Calculated properties

We ran HSE06 hybrid DFT on a C atom (bonded to 1 H at 1.10 Å and 3 Si at 1.89 Å; bonded to the added H; 3.0 Å into the 4H-SiC from the interface) at interstitial H (charge +1; 2.1 Å into the 4H-SiC from the interface) in a stack of SiO2 on a 4H-SiC(1-100) substrate (remark: one small model of the interface) and found that its intrinsic-atomic-orbital (IAO) charge of C (ground state) is -0.90 e.